Calculated properties

formula & space group & theory & bulk elastic modulus [GPa] \\
\hline
BaY2O4 & Fd-3m & r²SCAN & 112 \\